elementary step HCOOH* ⟶ HCOO* + H* on a Ru(0001) surface precovered with 4-isopropyltoluene at 0.6 nm⁻², 1.59 nm² cell, cymene: p-cymene
functional: harmonic transition-state theory on rev-vdW-DF2
remark: this method missed its lab check on clean surfaces' barriers; any barrier to entering the layer is left out
log10 of the reactive sticking coefficient at 300 °C, neglecting site blocking by the layer: 0.0

Al(CH3)2Cl* → Al(CH3)Cl* + CH3* over IrAl(110) terminated by Al and Ir, PF3 precoverage 2.9 nm⁻², A = 1.02 nm²
functional: harmonic transition-state theory on rev-vdW-DF2
remark: this method missed its lab check on clean surfaces' barriers; the saddle has no imaginary mode on a rigid slab; may be too fast, as any rise to the separated fragments isn't counted
log10 of the reactive sticking coefficient at 300 °C, neglecting site blocking by the layer: 0.0

reaction MoH2Cp2* → MoHCp2* + H* on Mo(321) precovered with 10.8 H per nm², A = 1.67 nm²
functional: harmonic transition-state theory on r2SCAN+rVV10//rev-vdW-DF2
remark: the same calculation in rev-vdW-DF2 missed its lab check on clean surfaces' barriers; may be too fast, as any rise to the separated fragments isn't counted
log10 of the reactive sticking coefficient at 300 °C, neglecting site blocking by the layer: 0.0

dissociation of adsorbed SiH3N(CH3)2 into adsorbed SiH2N(CH3)2 and H on Br-covered, Si-terminated tetragonal MoSi2(112) (6.5 Br nm⁻²), A = 1.24 nm²
functional: harmonic transition-state theory on optB88-vdW//rev-vdW-DF2
remark: the same calculation in rev-vdW-DF2 missed its lab check on clean surfaces' barriers; the layer has a lower arrangement that the search missed; the surface itself rearranges; may be too fast, as any rise to the separated fragments isn't counted
log10 of the reactive sticking coefficient at 300 °C, neglecting site blocking by the layer: -9.4

reaction Cu(hfac)(cod)* → Cu(CF3C(O)CC(CF3)O)(cod)* + H* on Al-terminated θ-CuAl2(001) precovered with 13.7 H per nm², 1.83 nm² cell, cod: 1,5-cyclooctadiene, hfac: hexafluoroacetylacetonate
functional: harmonic transition-state theory on optB88-vdW//rev-vdW-DF2
remark: the same calculation in rev-vdW-DF2 missed its lab check on clean surfaces' barriers; the surface itself rearranges; the layer rearranges into a higher form than its reference, and a lower one may exist; may include a further rebuilding of the surface; may be too fast, as any rise to the separated fragments isn't counted
log10 of the reactive sticking coefficient at 300 °C, neglecting site blocking by the layer: -1.6

reaction Rh(EtCp)(cod)* → Rh(cyclo[C(CHCH3)CHCHCHCH])(cod)* + H* on Rh(100), cod: 1,5-cyclooctadiene
functional: harmonic transition-state theory on r2SCAN+rVV10//rev-vdW-DF2
remark: the same calculation in rev-vdW-DF2 missed its lab check on barriers
log10 of the fraction of gas-phase collisions with the surface that lead to reaction at 300 °C: 0.0

CH3CH(CH3)OH* dissociation to CH3CH(CH2)OH* and H* on the Ir(111) surface with 1.9 preadsorbed EtCp ligands per nm², A = 1.61 nm²
functional: harmonic transition-state theory on r2SCAN+rVV10//rev-vdW-DF2
remark: the same calculation in rev-vdW-DF2 missed its lab check on clean surfaces' barriers; any barrier to entering the layer is left out; may be too fast, as any rise to the separated fragments isn't counted
log10 of the reactive sticking coefficient at 300 °C, neglecting site blocking by the layer: -3.2

*SiH3CH3 decomposition to *CH3 + *SiH3 over the Si-terminated (111) facet of CoSi2 already covered by 9.9 Cl adatoms per nm², A = 1.12 nm²
functional: harmonic transition-state theory on r2SCAN+rVV10//rev-vdW-DF2
remark: the same calculation in rev-vdW-DF2 missed its lab check on clean surfaces' barriers; the layer has a lower arrangement that the search missed; the surface itself rearranges; may include a further rebuilding of the surface; no saddle, and the path may rise further
log10 of the reactive sticking coefficient at 300 °C, neglecting site blocking by the layer: -28.1

reaction NiCp(NO)* → Ni(NO)* + (Cp)* on Ni-terminated δ-Ni2Si(100) (axes b < a < c) precovered with 5.7 CH3 per nm², A = 1.05 nm²
functional: harmonic transition-state theory on RPBE//rev-vdW-DF2
remark: the layer rearranges into a higher form than its reference, and a lower one may exist; may be too fast, as any rise to the separated fragments isn't counted
log10 of the reactive sticking coefficient at 300 °C, neglecting site blocking by the layer: -21.1

reaction CO* → C* + O* on Si-terminated tetragonal WSi2(112) precovered with 9.6 CO per nm², A = 1.24 nm²
functional: harmonic transition-state theory on rev-vdW-DF2
remark: this method missed its lab check on clean surfaces' barriers; the layer has a lower arrangement that the search missed; the surface itself rearranges; the search may have missed a lower arrangement of the layer; may include a further rebuilding of the surface; the layer is metastable
log10 of the reactive sticking coefficient at 300 °C, neglecting site blocking by the layer: -8.9

reaction Ru(C6H6)(chd)* → Ru(cyclo[CH2CHCHCHCHCH])(C6H6)* + H* on Al-terminated RuAl(100) precovered with 16.1 H per nm², 1.61 nm² cell, chd: 1,3-cyclohexadiene
functional: harmonic transition-state theory on RPBE//rev-vdW-DF2
remark: any barrier to entering the layer is left out; DFT didn't follow the whole path; may be too fast, as any rise to the separated fragments isn't counted
log10 of the reactive sticking coefficient at 300 °C, neglecting site blocking by the layer: -22.7

reaction Ni(iPr-amd)2* → Ni(iPr-amd)* + iPr-amd* on Al/Ni-terminated NiAl(110) precovered with 12.2 Al per nm², 1.64 nm² cell, iPr-amd: N,N'-diisopropylacetamidinate
functional: harmonic transition-state theory on r2SCAN+rVV10//rev-vdW-DF2
remark: the same calculation in rev-vdW-DF2 missed its lab check on clean surfaces' barriers; the saddle has no imaginary mode on a rigid slab; the surface itself rearranges; may be too fast, as any rise to the separated fragments isn't counted
log10 of the fraction of gas-phase collisions with the surface that lead to reaction at 300 °C: 0.0

reaction SiH2Cl2* → SiH2Cl* + Cl* on Si-terminated PtSi(011) (axes b < a < c) precovered with 6.3 Cl per nm², A = 1.58 nm²
functional: harmonic transition-state theory on rev-vdW-DF2
remark: this method missed its lab check on clean surfaces' barriers; the barrier may be too high, as the path starts above the reactants' lowest state; the surface itself rearranges; the layer rearranges into a higher form than its reference, and a lower one may exist
log10 of the reactive sticking coefficient at 300 °C, neglecting site blocking by the layer: -21.1

TiF4* → TiF3* + F* on Si-terminated C54-TiSi2(111) with 10.3 Cl/nm² preadsorbed, A = 1.36 nm²
functional: harmonic transition-state theory on optB88-vdW//rev-vdW-DF2
remark: the same calculation in rev-vdW-DF2 missed its lab check on clean surfaces' barriers; the surface itself rearranges; counts from the reactant's rearranged layer; the top may be too high, as its layer is in a higher form than the reactant's; may include a further rebuilding of the surface; a lower path, on which other bonds change too, may exist; only an estimate, as no saddle converged; may be too fast, as any rise to the separated fragments isn't counted
log10 of the reactive sticking coefficient at 300 °C, neglecting site blocking by the layer: -23.1